First-principles data

ωB97M-V/C-PCM//B3LYP-D4 run on Hf–O bond cleavage in Hf(OH)3-OHf(OH)3 (a cluster model of HfO2) by H2PO4⁻ in aqueous solution, 3 additional explicit H₂O, etchant at 1 mol L⁻¹, path starting with binding of the new group at the metal center (remark: this method missed its lab check; includes the metal's uptake of water; the metal may hold too few waters; forms with a further bridge, which can be much lower, were left out) finished: complexation free energy at 25 °C (reactant complex minus separated reactants) = -141.9 kJ/mol, ΔG_TS1 relative to the sum of the isolated reactants (Hf–O bond making, T = 25 °C) = -124.0 kJ/mol, Gibbs free energy change from the separated reactants to the bond-intact intermediate bearing a new non-water ligand on the metal center at 25 °C = -200.9 kJ/mol, Gibbs free energy of TS2 (Hf–O bond cleavage with H transfer) relative to the separated reactants at 25 °C = -141.8 kJ/mol, product-complex free energy at 25 °C, referenced to the free reactants = -164.9 kJ/mol
LC-ωPBE-D3(BJ)/SMD//B3LYP-D4 run on the aqueous cleavage of the Si-Si bond of SiH2(SiH3)-SiH3 (a cluster model of silicon) by HF with acetic acid, 3 further explicit waters, etchant at 1 mol/L, its parts already together, associative path (remark: this method missed its lab check) finished: complexation free energy at 25 °C (reactant complex minus separated reactants) = 24.8 kJ/mol
PBE0-D3(BJ)/SMD//B3LYP-D4 run on NH4⁺-assisted Si–Ge cleavage by aqueous HF2⁻ in the SiH2(OH)-GeH3 model of SiGe, associative mechanism, 3 additional explicit waters, preformed etchant complex at 1 mol/L (remark: this method missed its lab check) finished: complexation free energy at 25 °C (reactant complex minus separated reactants) = 14.3 kJ/mol, Gibbs energy change at 25 °C on going from the separated reactants to transition state 1 (Si-F formation accompanied by 2 H transfers) = 52.9 kJ/mol, Gibbs free energy of the first intermediate (adduct) relative to the separated reactants at 25 °C = 40.3 kJ/mol, ΔG of TS2 vs. separated reactants (Si–Ge cleavage, 25 °C) = 52.9 kJ/mol, ΔG(separated reactants → Int2) at 25 °C, with the bond cleaved and a new substituent on the central atom = 39.3 kJ/mol, ΔG(TS3, 3 H transfers) vs. separated reactants at 25 °C = 39.9 kJ/mol
r2SCAN-D4/SMD//B3LYP-D4 run on N(CH3)4⁺-assisted Si–Ge cleavage by aqueous OH⁻ in the SiH(GeH3)2-GeH3 model of SiGe, associative mechanism, 3 additional explicit waters, preformed etchant complex at 1 mol/L (remark: this method missed its lab check) finished: complexation free energy at 25 °C (reactant complex minus separated reactants) = 30.1 kJ/mol, ΔG_TS1 relative to the sum of the isolated reactants (Si–O bond making, T = 25 °C) = 51.6 kJ/mol, Gibbs free energy of the first intermediate (adduct) relative to the separated reactants at 25 °C = 28.9 kJ/mol, ΔG(separated reactants → Int2) at 25 °C, with the bond cleaved and a new substituent on the central atom = 20.5 kJ/mol, Gibbs free energy of TS3 (H transfer) relative to the separated reactants at 25 °C = 19.3 kJ/mol, product-complex free energy at 25 °C, referenced to the free reactants = -43.8 kJ/mol
r2SCAN-D4/SMD//B3LYP-D4 run on aqueous cleavage of the Si-N bond of Si(NHSiH3)2(OH)-NHSiH3 (a cluster model of silicon nitride) by the HO2⁻ anion with its O-O bond intact, 3 additional explicit H₂O, etchant at 1 mol L⁻¹, associative reaction path (remark: this method missed its lab check) finished: complexation free energy at 25 °C (reactant complex minus separated reactants) = -13.1 kJ/mol, ΔG_TS1 relative to the sum of the isolated reactants (Si–O bond making, T = 25 °C) = 29.4 kJ/mol, Gibbs free energy of the first intermediate (adduct) relative to the separated reactants at 25 °C = 19.1 kJ/mol, Gibbs free energy change from the isolated reactants to the second transition state (hydrogen transfer) at 25 °C = 33.8 kJ/mol, relative free energy at 25 °C of the adduct formed as the second intermediate, with the sum of the isolated reactants set to zero = 27.6 kJ/mol, ΔG(separated reactants → adduct IM3) at 25 °C = 25.5 kJ/mol
r2SCAN-D4/SMD//B3LYP-D4 run on reaction of aqueous HF with SiH(GeH3)(OH)-H (a cluster model of SiGe) that breaks the Si-H bond, 3 additional explicit H₂O, etchant at 1 mol L⁻¹, associative reaction path (remark: this method missed its lab check) finished: complexation free energy at 25 °C (reactant complex minus separated reactants) = 18.2 kJ/mol, ΔG(INT) vs. separated reactants (adduct, 25 °C) = 49.5 kJ/mol, ΔG(separated reactants → TS2) for Si–H bond cleavage with transfer of H at 25 °C = 49.3 kJ/mol, product-complex free energy at 25 °C, referenced to the free reactants = -73.7 kJ/mol
DLPNO-CCSD(T)/CBS//B3LYP-D4 plus ωB97M-V/SMD solvation run on SiF3-NHSiH3 + H2O reaction in aqueous solution (Si–N cleavage, silicon nitride cluster model), model with 4 extra explicit waters, reacting associatively in pure water (remark: this method missed its lab check) finished: complexation free energy at 25 °C (reactant complex minus separated reactants) = 27.6 kJ/mol, Gibbs free energy of the first intermediate (adduct) relative to the separated reactants at 25 °C = 21.0 kJ/mol, relative free energy at 25 °C of the adduct formed as the second intermediate, with the sum of the isolated reactants set to zero = 22.4 kJ/mol, Gibbs free energy of TS3 (H transfer) relative to the separated reactants at 25 °C = 23.2 kJ/mol, ΔG(separated reactants → adduct IM3) at 25 °C = -3.0 kJ/mol, product-complex free energy at 25 °C, referenced to the free reactants = -32.5 kJ/mol
LC-ωPBE-D3(BJ)/SMD//B3LYP-D4 run on attack of two HF on the Si-C bond of SiF3-CH2SiH3 (cluster model for SiC or SiCO) in water, associative mechanism, 3 additional explicit waters, preformed etchant complex at 1 mol/L (remark: this method missed its lab check) finished: complexation free energy at 25 °C (reactant complex minus separated reactants) = 28.7 kJ/mol, Gibbs energy of activation for TS1 measured from the separated reactants (Si-F formation and H transfer, 25 °C) = 45.4 kJ/mol, ΔG(INT) vs. separated reactants (adduct, 25 °C) = 33.8 kJ/mol, G(TS2) − G(separated reactants), Si–F forming, Si–C breaking, H transfer, 25 °C = 142.7 kJ/mol, product-complex free energy at 25 °C, referenced to the free reactants = -75.4 kJ/mol
LC-ωPBE-D3(BJ)/SMD//B3LYP-D4 run on Si–Si bond oxidation by H2O2 in the presence of HCl in water (Si(SiH3)3-SiH3 cluster model of Si), one-step oxidation by 1 molar preassociated etchant with 3 added explicit waters (remark: this method missed its lab check) finished: complexation free energy at 25 °C (reactant complex minus separated reactants) = 26.8 kJ/mol, free-energy barrier relative to infinitely separated reactants, 2 Si-O bonds form, Si-Si breaks, O-O breaks, 2 H transfers, 25 °C = 144.7 kJ/mol, product-complex free energy at 25 °C, referenced to the free reactants = -439.3 kJ/mol
PBE0-D3(BJ)/SMD//B3LYP-D4 run on aqueous-phase Si–F hydrolysis of Si(OH)3-F by H2O, 1 M etchant, no further explicit water, associative path (remark: this method missed its lab check) finished: complexation free energy at 25 °C (reactant complex minus separated reactants) = 2.6 kJ/mol, ΔG(INT) vs. separated reactants (adduct, 25 °C) = 41.1 kJ/mol, Gibbs free energy of TS2 (Si–F bond cleavage with H transfer) relative to the separated reactants at 25 °C = 130.6 kJ/mol, product-complex free energy at 25 °C, referenced to the free reactants = 35.8 kJ/mol
PBE0-D3(BJ)/SMD//B3LYP-D4 run on Ti–O bond cleavage in Ti(OH)3-OTi(OH)3 (a cluster model of TiO2) by HF2⁻ in aqueous solution, 4 additional explicit H₂O, etchant at 1 mol L⁻¹, path starting with binding of the new group at the metal center (remark: this method missed its lab check; includes the metal's uptake of water; the metal may hold too few waters; forms with a further bridge, which can be much lower, were left out) finished: complexation free energy at 25 °C (reactant complex minus separated reactants) = 9.2 kJ/mol, ΔG_TS1 relative to the sum of the isolated reactants (Ti–F bond making, T = 25 °C) = 4.6 kJ/mol, Gibbs free energy of the first intermediate (bond intact, new non-water ligand on the metal) relative to the separated reactants at 25 °C = -25.5 kJ/mol, relative free energy of TS2 at 25 °C (Ti-F bond formation, separated reactants taken as zero) = -2.0 kJ/mol, free energy of intermediate 2, with the bond unbroken and a new non-aqua ligand on the metal centre, relative to the isolated reactants at 25 °C = -46.5 kJ/mol, ΔG‡ for Ti-O bond cleavage via TS3 measured from the separated reactants at 25 °C = 1.8 kJ/mol
ωB97M-V/SMD//B3LYP-D4 run on aqueous cleavage of the Sn-O bond of Sn(CH3)2(OH)-OSn(OH)2CH3 (a cluster model of a tin-oxo resist) by H2O2 (keeping its O-O bond), 3 additional explicit H₂O, etchant at 1 mol L⁻¹, path starting with binding of the new group at the metal center (remark: this method missed its lab check; includes the metal's uptake of water; the metal may hold too few waters; forms with a further bridge, which can be much lower, were left out) finished: complexation free energy at 25 °C (reactant complex minus separated reactants) = -6.4 kJ/mol, Gibbs energy of activation for TS1 measured from the separated reactants (Sn-O formation and H transfer, 25 °C) = 13.7 kJ/mol, Gibbs free energy change from the separated reactants to the bond-intact intermediate bearing a new non-water ligand on the metal center at 25 °C = -12.0 kJ/mol, product-complex free energy at 25 °C, referenced to the free reactants = 3.5 kJ/mol
ωB97M-V/C-PCM//B3LYP-D4 run on aqueous reaction Si(NH2)2(OH)-NH2 + H2F3⁻ (Si–N scission, SiN_x cluster model), 3 additional explicit H₂O, etchant at 1 mol L⁻¹, associative reaction path (remark: this method missed its lab check) finished: complexation free energy at 25 °C (reactant complex minus separated reactants) = 5.5 kJ/mol, ΔG_TS1 relative to the sum of the isolated reactants (Si–F bond making, T = 25 °C) = 30.0 kJ/mol, Gibbs free energy of the first intermediate (adduct) relative to the separated reactants at 25 °C = -35.0 kJ/mol, relative free energy at 25 °C of the adduct formed as the second intermediate, with the sum of the isolated reactants set to zero = -33.8 kJ/mol, ΔG of TS2 vs. separated reactants (Si–N cleavage, 25 °C) = -24.8 kJ/mol, product-complex free energy at 25 °C, referenced to the free reactants = -85.0 kJ/mol
ωB97M-V/C-PCM//B3LYP-D4 run on aqueous oxidation of the Ge-Si bond of Ge(OH)-Si at a corner of a ten-atom cage cut from silicon and capped with H, as on a (111) face, with Si elsewhere (a cluster model of SiGe) by HO2⁻, multistep oxidation in 1 M etchant with 3 extra explicit solvent waters (remark: this method missed its lab check) finished: complexation free energy at 25 °C (reactant complex minus separated reactants) = 3.5 kJ/mol, ΔG_TS1 relative to the sum of the isolated reactants (Si–O bond making, T = 25 °C) = 24.7 kJ/mol, ΔG(INT) vs. separated reactants (bond intact, 25 °C) = -15.9 kJ/mol, Gibbs energy of the second transition state relative to the separated reactants (Ge-O forms, Ge-Si breaks and O-O breaks, 25 °C) = 12.6 kJ/mol, product-complex free energy at 25 °C, referenced to the free reactants = -418.3 kJ/mol
PBE0-D3(BJ)/SMD//B3LYP-D4 run on the aqueous cleavage of the Si-F bond of Si(OH)3-F by OH⁻, 6 further explicit waters, etchant at 1 mol/L, associative path (remark: this method missed its lab check) finished: complexation free energy at 25 °C (reactant complex minus separated reactants) = -34.2 kJ/mol, Gibbs energy of activation for TS1 measured from the separated reactants (Si-O formation and H transfer, 25 °C) = 25.6 kJ/mol, ΔG(INT) vs. separated reactants (adduct, 25 °C) = -18.7 kJ/mol, ΔG of TS2 vs. separated reactants (Si–F cleavage, 25 °C) = 2.2 kJ/mol, product-complex free energy at 25 °C, referenced to the free reactants = -46.8 kJ/mol
r2SCAN-D4/SMD//B3LYP-D4 run on aqueous cleavage of the Si-O bond of Si-OH at a corner of the cage Si4O6, whose other corners bear H (a cluster model of SiO2) by water, model with 3 extra explicit waters, reacting associatively in pure water (remark: this method missed its lab check) finished: complexation free energy at 25 °C (reactant complex minus separated reactants) = 7.2 kJ/mol, ΔG_TS1 relative to the sum of the isolated reactants (Si–O bond making, T = 25 °C) = 36.0 kJ/mol, Gibbs free energy of the first intermediate (adduct) relative to the separated reactants at 25 °C = 21.0 kJ/mol, relative free energy at 25 °C of the adduct formed as the second intermediate, with the sum of the isolated reactants set to zero = 36.3 kJ/mol, ΔG(separated reactants → adduct IM3) at 25 °C = 21.9 kJ/mol, ΔG_TS4 relative to the sum of the isolated reactants (Si-O scission, T = 25 °C) = 32.3 kJ/mol
PBE0-D3(BJ)/SMD//B3LYP-D4 run on aqueous cleavage of the In-O bond of In(OH)2(H2O)-OGa(OH)2(H2O) (a cluster model of an oxide of In, Ga, Zn or Sn, such as IGZO or ITO) by oxalic acid, 3 additional explicit H₂O, etchant at 1 mol L⁻¹, path starting with binding of the new group at the metal center (remark: this method missed its lab check; includes the metal's uptake of water; the metal may hold too few waters; forms with a further bridge, which can be much lower, were left out) finished: complexation free energy at 25 °C (reactant complex minus separated reactants) = -67.5 kJ/mol, Gibbs energy of activation for TS1 measured from the separated reactants (In-O formation and H transfer, 25 °C) = -25.3 kJ/mol, Gibbs free energy of the first intermediate (bond intact, new non-water ligand on the metal) relative to the separated reactants at 25 °C = -94.0 kJ/mol, ΔG‡ for In-O bond cleavage via TS3 measured from the separated reactants at 25 °C = -55.2 kJ/mol
ωB97M-V/C-PCM//B3LYP-D4 run on aqueous cleavage of the Si-O bond of Si(OH)3-OAs(OH)2 (a cluster model of arsenic-doped oxide) by water (helped by NH3), 3 additional explicit H₂O, etchant at 1 mol L⁻¹, associative reaction path (remark: this method missed its lab check) finished: complexation free energy at 25 °C (reactant complex minus separated reactants) = 6.6 kJ/mol, Gibbs energy of activation for TS1 measured from the separated reactants (Si-O formation and H transfer, 25 °C) = 53.7 kJ/mol, ΔG(INT) vs. separated reactants (adduct, 25 °C) = 35.6 kJ/mol, ΔG of TS2 vs. separated reactants (Si–O cleavage, 25 °C) = 53.5 kJ/mol, product-complex free energy at 25 °C, referenced to the free reactants = 14.2 kJ/mol
ωB97M-V/C-PCM//B3LYP-D4 run on the aqueous cleavage of the Ga-O bond of Ga(OH)2(H2O)-OSi(OH)3 (a cluster model of a silicate of Ga) by H3PO4, 3 further explicit waters, etchant at 1 mol/L, a path on which the metal first binds the new group (remark: this method missed its lab check; includes the metal's uptake of water; the metal may hold too few waters; forms with a further bridge, which can be much lower, were left out) finished: complexation free energy at 25 °C (reactant complex minus separated reactants) = -30.3 kJ/mol, Gibbs free energy of the first intermediate (bond intact, new non-water ligand on the metal) relative to the separated reactants at 25 °C = 1.3 kJ/mol, Gibbs free energy change from the isolated reactants to the second transition state (hydrogen transfer) at 25 °C = 4.7 kJ/mol, free energy of intermediate 2, with the bond unbroken and a new non-aqua ligand on the metal centre, relative to the isolated reactants at 25 °C = -37.2 kJ/mol, free-energy change from the separated reactants to the third intermediate at 25 °C (scissile bond intact, incoming non-water group coordinated to the metal) = -23.6 kJ/mol, ΔG_TS4 relative to the sum of the isolated reactants (Ga-O scission, T = 25 °C) = -13.3 kJ/mol
ωB97M-V/C-PCM//B3LYP-D4 run on HF-induced Si–Si bond scission in the silicon model cluster SiH(SiH3)2–SiH3 in the aqueous phase, 4 additional explicit H₂O, etchant at 1 mol L⁻¹, associative reaction path (remark: this method missed its lab check) finished: complexation free energy at 25 °C (reactant complex minus separated reactants) = 36.7 kJ/mol, Gibbs energy change at 25 °C on going from the separated reactants to transition state 1 (Si-F formation accompanied by 2 H transfers) = 99.5 kJ/mol, ΔG(INT) vs. separated reactants (adduct, 25 °C) = 98.3 kJ/mol, ΔG(TS2) vs. separated reactants (Si-Si breaks, H transfer, 25 °C) = 128.5 kJ/mol, product-complex free energy at 25 °C, referenced to the free reactants = -35.1 kJ/mol
r2SCAN-D4/SMD//B3LYP-D4 run on the aqueous cleavage of the Si-O bond of Si(OH)3-OGa(OH)2(H2O) (a cluster model of a silicate of Ga) by HF2⁻, 3 further explicit waters, etchant at 1 mol/L, associative path (remark: this method missed its lab check; includes the metal's uptake of water; the metal may hold too few waters; forms with a further bridge, which can be much lower, were left out) finished: complexation free energy at 25 °C (reactant complex minus separated reactants) = -32.5 kJ/mol
PBE0-D3(BJ)/SMD//B3LYP-D4 run on H3PO4 attack on a Ga(OH)2(H2O)-PH2 cluster representing GaP with Ga–P bond rupture in aqueous medium, 2 additional explicit H₂O, etchant at 1 mol L⁻¹, path starting with binding of the new group at the metal center (remark: this method missed its lab check; includes the metal's uptake of water; the metal may hold too few waters) finished: complexation free energy at 25 °C (reactant complex minus separated reactants) = -35.5 kJ/mol, ΔG_TS1 relative to the sum of the isolated reactants (Ga–O bond making, T = 25 °C) = 2.3 kJ/mol, Gibbs free energy of the first intermediate (bond intact, new non-water ligand on the metal) relative to the separated reactants at 25 °C = -52.5 kJ/mol, ΔG‡ of TS2 (2 H transfers) measured from the separated reactants at 25 °C = 1.2 kJ/mol, free energy of intermediate 2, with the bond unbroken and a new non-aqua ligand on the metal centre, relative to the isolated reactants at 25 °C = -21.2 kJ/mol, product-complex free energy at 25 °C, referenced to the free reactants = -29.2 kJ/mol
ωB97M-V/C-PCM//B3LYP-D4 run on the aqueous cleavage of the Si-N bond of Si(OH)3-NH2 (a cluster model of silicon nitride) by HF2⁻, 4 further explicit waters, etchant at 1 mol/L, associative path (remark: this method missed its lab check) finished: complexation free energy at 25 °C (reactant complex minus separated reactants) = 4.4 kJ/mol, ΔG_TS1 relative to the sum of the isolated reactants (Si–F bond making, T = 25 °C) = 28.8 kJ/mol, ΔG(INT) vs. separated reactants (adduct, 25 °C) = -29.9 kJ/mol, ΔG of TS2 vs. separated reactants (Si–N cleavage, 25 °C) = -15.9 kJ/mol, product-complex free energy at 25 °C, referenced to the free reactants = -33.3 kJ/mol
ωB97M-V/C-PCM//B3LYP-D4 run on Si(OSiH3)(OH)2–CH3 + HF·H3O⁺ (aqueous Si–C cleavage, low-k OSG cluster model), associative mechanism, 3 additional explicit waters, preformed etchant complex at 1 mol/L (remark: this method missed its lab check) finished: complexation free energy at 25 °C (reactant complex minus separated reactants) = 23.2 kJ/mol, Gibbs energy of activation for TS1 measured from the separated reactants (Si-F formation and H transfer, 25 °C) = 50.3 kJ/mol, ΔG(INT) vs. separated reactants (adduct, 25 °C) = 22.3 kJ/mol, G(TS2) − ΣG(isolated reactants) for Si–C breaking with 2 H transfers at 25 °C = 157.4 kJ/mol, product-complex free energy at 25 °C, referenced to the free reactants = -81.7 kJ/mol